First-principles data

HfWO4 (100) (No. 65), 10.1-Å-thick slab by LDA -> density of states within about 0.2 eV of the Fermi energy 0.439 states/eV per atom
MnNiSeTe (No. 156) by PBEsol -> density of states within about 0.2 eV of the Fermi energy 0.468 states/eV per atom, average Fermi velocity 3.860 10⁵ m/s, degree of spin polarisation around E_F 37.15 %, max. atomic spin moment m_s 3.890 Bohr magnetons